Calculations on a Zn atom (bonded to 3 O; to 4 O without the defect; 2.56 Å from the defect) at an O vacancy holding one H (charge +1; as H on metal; the missing O was bonded to 1 Ga and 3 Zn; nearest metals Ga at 1.7 Å, Zn at 2.0 Å, Zn at 2.3 Å, Zn at 2.6 Å and Ga at 3.8 Å) in amorphous InGaZnO4 of low density (4.75 g/cm³) with DFT (r2SCAN) (remark: such values missed their lab check; a learned potential made the glass) yield a ⁶⁷Zn C_Q of 58.0 MHz and a η (EFG) of 0.43.